DFT results

Formula; System; Theory; Remark; εr^S (static, mean); ε_min^S (static, smallest principal value); Median principal value of the static relative permittivity tensor, constant strain; Largest principal static dielectric constant at fixed strain
t-phase HfO2 (space group P42/nmc) with 3.12 cation% Sc and 3.12 cation% V; stress-free, Hf30ScVO64 SQS supercell, one configuration; r²SCAN+rVV10; "this method missed its lab check; the cell is held, and may deform if free; linear only in small fields; functionals disagree widely"; 66.9; 19.0; 77.5; 104.4